Computed values

Crystal & Symmetry & Case & Functional & Result & experiment \\
\hline
Ge4SnC3 & P3m1 & - & GFN1-xTB (tight binding) & elastic stiffness constant C$_{33}$ 241.6 GPa; elastic stiffness constant C$_{44}$ 32.44 GPa & - \\
BBa$_3$O$_3$P & P6$_3$/mmc & - & r2SCAN+rVV10 & elastic stiffness constant C$_{33}$ 60.77 GPa; elastic stiffness constant C$_{44}$ 24.93 GPa; Hill-averaged Poisson ratio 0.247; polycrystalline longitudinal sound velocity 4.417 km/s; v$_t$ (polycrystal) 2.558 km/s; elastic Debye temperature θ$_D$ 301.5 K & - \\
ClMg$_2$P & R3m & - & PBE+D3 & elastic stiffness constant C$_{33}$ 33.16 GPa; elastic stiffness constant C$_{44}$ 10.81 GPa & - \\
ZrSSe & P3m1 & - & optB88-vdW & elastic stiffness constant C$_{33}$ 42.45 GPa; elastic stiffness constant C$_{44}$ 11.74 GPa & - \\
Al$_2$InSb$_3$ & P3m1 & - & BLYP+D3 & elastic stiffness constant C$_{33}$ 94.66 GPa; elastic stiffness constant C$_{44}$ 23.77 GPa; Hill-averaged Poisson ratio 0.253; hardness (Vickers, empirical estimate) 4.122 GPa; polycrystalline longitudinal sound velocity 4.272 km/s; v$_t$ (polycrystal) 2.457 km/s & - \\
hexagonal diamond silicon & P6$_3$/mmc & - & PBEsol & elastic stiffness constant C$_{33}$ 211.6 GPa; elastic stiffness constant C$_{44}$ 47.17 GPa; Hill-averaged Poisson ratio 0.233; hardness (Vickers, empirical estimate) 9.175 GPa; polycrystalline longitudinal sound velocity 8.652 km/s; v$_t$ (polycrystal) 5.106 km/s & Si (Fd-3m): microindentation hardness 1150 kgf/mm², longitudinal speed of sound 8.97 km/s, transverse speed of sound 5.41 km/s; Si (diamond, Fd-3m): Poisson's ratio 0.22 (single crystal) \\
Ga3P2As & P3m1 & - & LDA & elastic stiffness constant C$_{33}$ 174.0 GPa; elastic stiffness constant C$_{44}$ 46.65 GPa; Hill-averaged Poisson ratio 0.241; hardness (Vickers, empirical estimate) 7.951 GPa; polycrystalline longitudinal sound velocity 5.751 km/s; v$_t$ (polycrystal) 3.359 km/s & - \\
Ga$_2$InN$_3$ & P6$_3$mc & - & PBE & elastic stiffness constant C$_{33}$ 309.6 GPa; elastic stiffness constant C$_{44}$ 65.54 GPa; Hill-averaged Poisson ratio 0.274; hardness (Vickers, empirical estimate) 11.86 GPa; polycrystalline longitudinal sound velocity 6.367 km/s; v$_t$ (polycrystal) 3.552 km/s & - \\
Al$_2$As$_2$BiGa & P3m1 & using the GaAl$_2$As$_2$Sb cell parameters & r2SCAN & elastic stiffness constant C$_{33}$ 140.0 GPa; elastic stiffness constant C$_{44}$ 31.70 GPa; Hill-averaged Poisson ratio 0.277; polycrystalline longitudinal sound velocity 4.688 km/s; v$_t$ (polycrystal) 2.605 km/s; elastic Debye temperature θ$_D$ 295.4 K & - \\
ordered In$_{0.25}$Ga$_{0.75}$P & P3m1 & - & r2SCAN & elastic stiffness constant C$_{33}$ 184.4 GPa; elastic stiffness constant C$_{44}$ 39.69 GPa; Hill-averaged Poisson ratio 0.248; hardness (Vickers, empirical estimate) 7.364 GPa; polycrystalline longitudinal sound velocity 5.814 km/s; v$_t$ (polycrystal) 3.365 km/s & - \\
AlAsIn$_2$P$_2$ & P3m1 & using the In$_2$GaP$_2$As cell parameters & PBEsol & elastic stiffness constant C$_{33}$ 130.7 GPa; elastic stiffness constant C$_{44}$ 28.55 GPa; Hill-averaged Poisson ratio 0.290; polycrystalline longitudinal sound velocity 5.030 km/s; v$_t$ (polycrystal) 2.734 km/s; elastic Debye temperature θ$_D$ 312.6 K & - \\
PtS$_2$Se$_2$Zr & P$\bar{3}$m1 & - & PBE+D3(BJ) & elastic stiffness constant C$_{33}$ 44.82 GPa; elastic stiffness constant C$_{44}$ 22.26 GPa & - \\
AlIn$_2$N$_3$ & P3m1 & - & PBEsol & elastic stiffness constant C$_{33}$ 311.6 GPa; elastic stiffness constant C$_{44}$ 52.75 GPa; Hill-averaged Poisson ratio 0.315; hardness (Vickers, empirical estimate) 9.682 GPa; polycrystalline longitudinal sound velocity 6.285 km/s; v$_t$ (polycrystal) 3.268 km/s & - \\
Janus SSeSn & P3m1 & - & rev-vdW-DF2 & elastic stiffness constant C$_{33}$ 28.60 GPa; elastic stiffness constant C$_{44}$ 9.91 GPa; Hill-averaged Poisson ratio 0.252 & - \\
zirconia (ZrO$_2$) & P4$_2$/nmc & - & PBE & elastic stiffness constant C$_{33}$ 260.6 GPa; elastic stiffness constant C$_{44}$ 7.62 GPa; Hill-averaged Poisson ratio 0.373; polycrystalline longitudinal sound velocity 6.237 km/s; v$_t$ (polycrystal) 2.809 km/s; elastic Debye temperature θ$_D$ 416.7 K & Poisson's ratio 0.31 (298 K, partially stabilised with 3 mol% Y2O3); ZrO2 (phase not stated): longitudinal speed of sound 7020 m/s (ceramic, sample density 5.70 g/cm3), transverse speed of sound 3660 m/s (ceramic, sample density 5.70 g/cm3) \\
ordered TlBr$_{0.5}$Cl$_{0.5}$ & P4/mmm & - & PBEsol & elastic stiffness constant C$_{33}$ 45.61 GPa; elastic stiffness constant C$_{44}$ 10.79 GPa; Hill-averaged Poisson ratio 0.323; polycrystalline longitudinal sound velocity 2.389 km/s; v$_t$ (polycrystal) 1.222 km/s; elastic Debye temperature θ$_D$ 133.6 K & - \\